| Compound | System | Method | Remark | Result |
|---|---|---|---|---|
| gaseous Mo(iPrCp)2H2 | name: dihydridobis(isopropylcyclopentadienyl)molybdenum | G0W0@ωB97X-D3(BJ)//ωB97X-D3(BJ) | not checked against measurements | electron binding energy of occupied level 25, numbered downward from the highest with degenerate levels taken together 22.3 eV; electron binding energy of occupied level 26, numbered downward from the highest with degenerate levels taken together 25.0 eV; electron binding energy of occupied level 27, numbered downward from the highest with degenerate levels taken together 26.8 eV |
| gaseous Ir(thd)(CO) | name: carbonyl(2,2,6,6-tetramethyl-3,5-heptanedionato)iridium | G0W0@ωB97X-D3(BJ)//ωB97X-D3(BJ) | not checked against measurements | electron binding energy of occupied level 25, numbered downward from the highest with degenerate levels taken together 17.9 eV; electron binding energy of occupied level 26, numbered downward from the highest with degenerate levels taken together 18.5 eV; electron binding energy of occupied level 27, numbered downward from the highest with degenerate levels taken together 19.7 eV; electron binding energy of occupied level 28, numbered downward from the highest with degenerate levels taken together 21.2 eV; electron binding energy of occupied level 29, numbered downward from the highest with degenerate levels taken together 22.5 eV; electron binding energy of occupied level 30, numbered downward from the highest with degenerate levels taken together 23.9 eV |